compound & symmetry & system & functional & remark & ΔE_f [eV] \\
\hline
Zr4Al2CN & P-3m1 & neutral Zr vacancy (next to 3 C), 32-atom cell, from the pure elements & PBE & doubtful: it includes the strain energy of another functional's geometry & 5.48 \\
CoNiSi4 & Fddd, orthorhombic & neutral cobalt vacancy, supercell size: 24 atoms, reference: pure elements & PBE & - & 2.96 \\
LuTe2 & P4/nmm, tetragonal & neutral lutetium vacancy, Te-rich limit, 24-atom supercell & PBEsol & - & 0.35 \\
CoNi3Si8 & Pm-3m, cubic & neutral silicon vacancy, supercell size: 24 atoms, reference: pure elements & PET-OMat-S (machine-learned potential) & - & 1.48 \\